First-principles data

InGa2N3 in Cmc21, (010) surface; r2SCAN+rVV10; ionization potential 5.64 eV
BaPdTeO6 (0001) in #149; DFT-r2SCAN; ionization potential 3.62 eV
ordered Hf0.5Zr0.5O2 (11-1) in #14; DFT-r2SCAN; ionization potential 7.18 eV
Ca2AgSbO6 in P21/c, (112) surface; r2SCAN+rVV10; ionization potential 6.28 eV
SbAsS3 (001) in #62; r2SCAN+rVV10; ionization potential 5.70 eV
ilmenite-type ZnTiO3 (0001); DFT-r2SCAN; ionization potential 6.59 eV
CdAlSbSe (010) in #31; DFT-r2SCAN; ionization potential 4.93 eV
AlN in Fm-3m, (100) surface; DFT-r2SCAN; ionization potential 4.86 eV; vs experiment: AlN (P63mc): ionisation energy 9.5 eV (air-exposed epitaxial film, unchanged after sputter and anneal, synchrotron ARUPS)
hexagonal antiperovskite Ba3BiN (10-10); DFT-r2SCAN; ionization potential 3.24 eV
LiPt2Te3 in P-3m1, (0001) surface; r2SCAN+rVV10; ionization potential 4.70 eV
ordered Hf0.5Ti0.5O2 (102) in #18; DFT-r2SCAN; ionization potential 7.83 eV
Ca3GaAs3 (100) in #62; r2SCAN+rVV10; ionization potential 3.45 eV
Cs2Pd3Se4 (001) in #69; r2SCAN+rVV10; ionization potential 3.60 eV
Sr3Ga2P4 (101) in #15; r2SCAN+rVV10; ionization potential 3.88 eV
CuAlSnS4 (110) in #91; DFT-r2SCAN; ionization potential 5.53 eV
CsSH in P21/m, (11-1) surface; r2SCAN+rVV10; ionization potential 4.45 eV
MgGeSb2 in I-42d, (110) surface; r2SCAN+rVV10; ionization potential 5.05 eV
Cs2ZnBr4 (001) in #62; r2SCAN+rVV10; ionization potential 6.02 eV
ZnAl4As4Se (11-20) in #160; DFT-r2SCAN; ionization potential 5.61 eV
Na2CuP (100) in #63; DFT-r2SCAN; ionization potential 2.34 eV
LaMoO4 (22-1) in #14; DFT-r2SCAN; ionization potential 4.10 eV
NaSnO(AsO4) in #15, (100) face; r2SCAN+rVV10; ionization potential 7.37 eV
PtCd7Sb16 (010) in #23; r2SCAN+rVV10; ionization potential 4.21 eV
Ca3GeN3 in R-3, (3-2-12) surface; DFT-r2SCAN; ionization potential 2.93 eV